Formula  Theory  Work of separation [J/m²]  Shortest distance across [Å]  Contact potential [eV]
tetragonal Sn(100)/bcc Cr(110) stack  r2SCAN+rVV10  2.74  2.76  -0.727